First-principles data

compound & symmetry & method & remark & ΔH$_{mix}$ relative to SiGe (F-43m) and SnGe (F-43m) [meV atom⁻¹] \\
\hline
SnSi3Ge4 & P-43m & PET-OMAD-S (machine-learned potential) & - & 33.86 \\
cubic Sn$_{3}$SiGe$_{4}$ & P-43m & revPBE & doubtful: it includes the strain energy of another functional's geometry & 32.04 \\
tetragonal SnSiGe$_{2}$ & P-4m2 & LAK & doubtful: it includes the strain energy of another functional's geometry & 65.69 \\